DFT results

At the r2SCAN+U+rVV10 level, LiCuO2 [I4_1/amd] shows a mean linear CTE at 300 K (r2SCAN+U, full QHA) of 16.4 ppm/°C and a degree of cancellation of the positive thermal expansivity contribution by negative-γ phonon modes at T = 300 K (Hubbard-corrected r2SCAN) of 0.00 %. At the r2SCAN+U level, BeFeSiO4 [R3] shows a mean linear CTE at 300 K (r2SCAN+U, full QHA) of 2.3 ppm/°C, a degree of cancellation of the positive thermal expansivity contribution by negative-γ phonon modes at T = 300 K (Hubbard-corrected r2SCAN) of 28 % and a r2SCAN+U thermoelastic relaxation strength Δ at 300 K of 0.87 parts per thousand. According to r2SCAN+U, MgMnO2 [R-3m] has a mean linear CTE at 300 K (r2SCAN+U, full QHA) of 12.1 ppm/°C and a degree of cancellation of the positive thermal expansivity contribution by negative-γ phonon modes at T = 300 K (Hubbard-corrected r2SCAN) of 0.00 %.